Computed values

## orthorhombic FeVAs2 [Pmc2_1]
DFT (r2SCAN) results
volumetric mass density: 6.87 g cm⁻³
ΔE vs. competing phases: 37 meV/atom
cohesive energy Ec: 4.11 eV/atom
N(EF): 0.40 per eV per atom

## tetragonal TlCaSr2 [I-4]
r²SCAN+rVV10 results
volumetric mass density: 4.33 g cm⁻³
cohesive energy Ec: 2.38 eV/atom